crystal; case; method; remark; log10 of the rate constant for non-dissociative desorption in s⁻¹ at 150 °C
bare Ru(0001) slab; "bis(ethylcyclopentadienyl)ruthenium adsorbed on a full inhibitor layer of 1-octanethiol (bound by OctSH → C8H17S* + ½ H2; 5.7 per nm²), supercell area of 1.57 nm²"; transition-state theory on optB88-vdW//r2SCAN+rVV10; "not checked against measurements; with estimated vibrations"; 12.3